First-principles data

1. Hf–Sc–Si–Al–O–N glass (21 at.% Hf, 9.7 at.% Sc, 6.9 at.% Si, 2.8 at.% Al, 29.8 at.% O and 29.8 at.% N): r²SCAN+rVV10 (remark: a learned potential made the glass; this method failed its lab check; its conductivities tend to be low) Allen-Feldman thermal conductivity at 600 K 0.933 W m-1 K-1
2. Ta–Ti–La–O glass (18.8 at.% Ta, 8 at.% Ti, 4 at.% La and 69.1 at.% O): r²SCAN+rVV10 (remark: a learned potential made the glass; this method failed its lab check; its conductivities tend to be low) Allen-Feldman thermal conductivity at 100 K 0.365 W m-1 K-1, Allen-Feldman thermal conductivity at 150 K 0.496 W m-1 K-1, Allen-Feldman thermal conductivity at 200 K 0.593 W m-1 K-1, Allen-Feldman thermal conductivity at 250 K 0.664 W m-1 K-1, Allen-Feldman thermal conductivity at 400 K 0.785 W m-1 K-1, Allen-Feldman thermal conductivity at 500 K 0.824 W m-1 K-1
3. Si–Mg–O glass (30.8 at.% Si, 3.8 at.% Mg and 65.4 at.% O): r²SCAN+rVV10 (remark: a learned potential made the glass; this method failed its lab check; its conductivities tend to be low) Allen-Feldman thermal conductivity at 600 K 1.17 W m-1 K-1
4. SiC:H glass (73 at.% Si, 14 at.% C and 13 at.% H, density 2.281 g/cm³): r²SCAN+rVV10 (remark: a learned potential made the glass; this method failed its lab check; its conductivities tend to be low) Allen-Feldman thermal conductivity at 600 K 0.734 W m-1 K-1
5. amorphous Ga62Zn38 oxide: r²SCAN+rVV10 (remark: a learned potential made the glass; this method failed its lab check; its conductivities tend to be low) Allen-Feldman thermal conductivity at 600 K 0.896 W m-1 K-1
6. InGeSe glass (atomic ratio In:Ge:Se = 17:23:60): r²SCAN+rVV10 (remark: a learned potential made the glass; this method failed its lab check; its conductivities tend to be low) Allen-Feldman thermal conductivity at 600 K 0.187 W m-1 K-1
7. Hf–Al–O–N glass (24.7 at.% Hf, 12.2 at.% Al, 54.3 at.% O and 8.8 at.% N): r²SCAN+rVV10 (remark: a learned potential made the glass; this method failed its lab check; its conductivities tend to be low) Allen-Feldman thermal conductivity at 100 K 0.370 W m-1 K-1, Allen-Feldman thermal conductivity at 150 K 0.528 W m-1 K-1, Allen-Feldman thermal conductivity at 200 K 0.655 W m-1 K-1, Allen-Feldman thermal conductivity at 250 K 0.752 W m-1 K-1, Allen-Feldman thermal conductivity at 400 K 0.915 W m-1 K-1, Allen-Feldman thermal conductivity at 500 K 0.967 W m-1 K-1
8. Si–La–O–N glass (30.8 at.% Si, 8.7 at.% La, 32.1 at.% O and 28.4 at.% N): r²SCAN+rVV10 (remark: a learned potential made the glass; this method failed its lab check; its conductivities tend to be low) Allen-Feldman thermal conductivity at 600 K 1.00 W m-1 K-1
9. AsSbSeS glass (atomic ratio As:Sb:Se:S = 13:20:56:11): r²SCAN+rVV10 (remark: a learned potential made the glass; this method failed its lab check; its conductivities tend to be low) Allen-Feldman thermal conductivity at 100 K 0.132 W m-1 K-1, Allen-Feldman thermal conductivity at 150 K 0.139 W m-1 K-1, Allen-Feldman thermal conductivity at 200 K 0.142 W m-1 K-1, Allen-Feldman thermal conductivity at 250 K 0.143 W m-1 K-1, Allen-Feldman thermal conductivity at 400 K 0.145 W m-1 K-1, Allen-Feldman thermal conductivity at 500 K 0.145 W m-1 K-1
10. amorphous Ta39La33Hf28 oxide: r²SCAN+rVV10 (remark: a learned potential made the glass; this method failed its lab check; its conductivities tend to be low) Allen-Feldman thermal conductivity at 100 K 0.373 W m-1 K-1, Allen-Feldman thermal conductivity at 150 K 0.495 W m-1 K-1, Allen-Feldman thermal conductivity at 200 K 0.584 W m-1 K-1, Allen-Feldman thermal conductivity at 250 K 0.648 W m-1 K-1, Allen-Feldman thermal conductivity at 400 K 0.752 W m-1 K-1, Allen-Feldman thermal conductivity at 500 K 0.784 W m-1 K-1
11. In–Hf–Si–O glass (21.8 at.% In, 8.9 at.% Hf, 6.3 at.% Si and 63 at.% O): r²SCAN+rVV10 (remark: a learned potential made the glass; this method failed its lab check; its conductivities tend to be low) Allen-Feldman thermal conductivity at 100 K 0.391 W m-1 K-1, Allen-Feldman thermal conductivity at 150 K 0.508 W m-1 K-1, Allen-Feldman thermal conductivity at 200 K 0.590 W m-1 K-1, Allen-Feldman thermal conductivity at 250 K 0.647 W m-1 K-1, Allen-Feldman thermal conductivity at 400 K 0.737 W m-1 K-1, Allen-Feldman thermal conductivity at 500 K 0.765 W m-1 K-1
12. La–Ta–Hf–O glass (32.4 at.% La, 3.4 at.% Ta, 2.3 at.% Hf and 61.8 at.% O): r²SCAN+rVV10 (remark: a learned potential made the glass; this method failed its lab check; its conductivities tend to be low) Allen-Feldman thermal conductivity at 100 K 0.418 W m-1 K-1, Allen-Feldman thermal conductivity at 150 K 0.540 W m-1 K-1, Allen-Feldman thermal conductivity at 200 K 0.619 W m-1 K-1, Allen-Feldman thermal conductivity at 250 K 0.669 W m-1 K-1, Allen-Feldman thermal conductivity at 400 K 0.742 W m-1 K-1, Allen-Feldman thermal conductivity at 500 K 0.763 W m-1 K-1